{"compound": "Cu2ZnO4", "space_group": "I41/amd", "method": "r²SCAN+U", "ρ [g cm⁻³]": 5.59, "energy above the convex hull of competing phases [meV per atom]": 75}
{"compound": "GaIrSe3", "space_group": "R3m, no. 160", "method": "r²SCAN+D4", "ρ [g cm⁻³]": 7.45, "energy above the convex hull of competing phases [meV per atom]": 32}
{"compound": "Cs2HgZn2SnTe6", "space_group": "C2/c, no. 15", "method": "r²SCAN+rVV10", "ρ [g cm⁻³]": 5.45, "energy above the convex hull of competing phases [meV per atom]": 7, "atomization energy per atom [eV/atom]": 2.67}
{"compound": "MgP2", "space_group": "Pna2_1, no. 33", "method": "r²SCAN", "ρ [g cm⁻³]": 2.07, "energy above the convex hull of competing phases [meV per atom]": 63, "atomization energy per atom [eV/atom]": 3.31}
{"compound": "HfW24O50", "space_group": "P3, no. 143", "method": "r²SCAN", "ρ [g cm⁻³]": 10.95, "energy above the convex hull of competing phases [meV per atom]": 23, "atomization energy per atom [eV/atom]": 6.68}
{"compound": "Ni2PtSn4", "space_group": "R-3m, no. 166", "method": "r²SCAN", "ρ [g cm⁻³]": 9.77, "energy above the convex hull of competing phases [meV per atom]": 2, "atomization energy per atom [eV/atom]": 4.31, "DOS at the Fermi level [per eV per atom]": 0.31}
{"compound": "Cs6Rb2HfSnO8", "space_group": "P2_1, no. 4", "method": "r²SCAN", "ρ [g cm⁻³]": 5.06, "energy above the convex hull of competing phases [meV per atom]": -4, "atomization energy per atom [eV/atom]": 4.04}
{"compound": "ScMgNiGa2Al10", "space_group": "P4mm, no. 99", "method": "GGA-PBEsol", "ρ [g cm⁻³]": 3.64, "energy above the convex hull of competing phases [meV per atom]": 36, "DOS at the Fermi level [per eV per atom]": 0.31}
{"compound": "RuAsSe", "space_group": "P21/c", "method": "r²SCAN+rVV10", "ρ [g cm⁻³]": 8.00, "energy above the convex hull of competing phases [meV per atom]": -51, "atomization energy per atom [eV/atom]": 4.71, "lab value": "density 8.11 g/cm³ (arsenopyrite type, 298 K, X-ray density)"}
{"compound": "Ca3Mg2Al4Si4As2", "space_group": "C2/m, no. 12", "method": "r²SCAN", "ρ [g cm⁻³]": 2.72, "energy above the convex hull of competing phases [meV per atom]": 49, "atomization energy per atom [eV/atom]": 3.80}
{"compound": "Sn3Sb2Te2", "space_group": "R-3m, no. 166", "method": "r²SCAN", "ρ [g cm⁻³]": 6.67, "energy above the convex hull of competing phases [meV per atom]": 87, "DOS at the Fermi level [per eV per atom]": 0.44}
{"compound": "La2YGa3Al2O12", "space_group": "I4_1/acd, no. 142", "method": "r²SCAN", "ρ [g cm⁻³]": 5.71, "energy above the convex hull of competing phases [meV per atom]": 31, "atomization energy per atom [eV/atom]": 6.15}
{"compound": "Ba2AgP", "space_group": "Fm-3m", "method": "r²SCAN+rVV10", "ρ [g cm⁻³]": 5.62, "energy above the convex hull of competing phases [meV per atom]": 97, "atomization energy per atom [eV/atom]": 3.57}
{"compound": "HgCdAsI", "space_group": "Pna2_1, no. 33", "method": "r²SCAN+rVV10", "ρ [g cm⁻³]": 6.34, "energy above the convex hull of competing phases [meV per atom]": 18, "atomization energy per atom [eV/atom]": 1.95}
{"compound": "Y2AsTe", "space_group": "R-3m, no. 166", "method": "r²SCAN+rVV10", "ρ [g cm⁻³]": 5.92, "energy above the convex hull of competing phases [meV per atom]": 13, "atomization energy per atom [eV/atom]": 5.34, "DOS at the Fermi level [per eV per atom]": 0.38}
{"compound": "GeSi2O6", "space_group": "C2, no. 5", "method": "r²SCAN", "ρ [g cm⁻³]": 3.21, "energy above the convex hull of competing phases [meV per atom]": 23, "atomization energy per atom [eV/atom]": 5.96}